Computed values

Q: What does PBEsol give for AlC$_4$CdGe$_2$Mo$_8$ [Imm2]?
A: The D(E) averaged from about 0.4 eV below to about 0.4 eV above E$_F$ is 0.543 states/eV per atom, the Voigt–Reuss–Hill shear modulus is 107.6 GPa, the polycrystalline Young's modulus (Hill) is 276.1 GPa, the energy of mixing ΔE$_{mix}$ (reference states: Mo$_4$AlGeC$_2$ and Mo$_4$CdGeC$_2$, both in space group P$\bar{6}$m2) is 3.837 meV/atom, the Poisson's ratio (Voigt–Reuss–Hill average) is 0.283 and the speed of sound (longitudinal, polycrystalline) is 6.437 km s⁻¹.